First-principles data

## hydroxylated (101) surface of α-cristobalite SiO₂, 4.9 OH nm⁻², all single silanols, reaction Si-O-H* + HfCl4 → Si-O-HfCl3* + HCl (next cycle's ligand exchange; following O-H* + SiCl4 → O-SiCl3* + HCl and then O-SiCl3* + H2O → O-SiCl2(OH)* + HCl and then O-SiCl2(OH)* + H2O → O-SiCl(OH)2* + HCl and then O-SiCl(OH)2* + H2O → O-Si(OH)3* + HCl; the grafted Si is bonded to one O of the surface), 1.63 nm² cell
r2SCAN+rVV10 results
H-Cl distance at the transition state (a bond that the reaction forms): 1.37 Å
Hf-O distance at the transition state (a bond that the reaction forms): 2.03 Å
O-H distance at the transition state (a bond that the reaction breaks): 1.55 Å
Hf-Cl distance at the transition state (a bond that the reaction breaks): 2.77 Å
lower bound on the transition state's imaginary frequency: 238 cm-1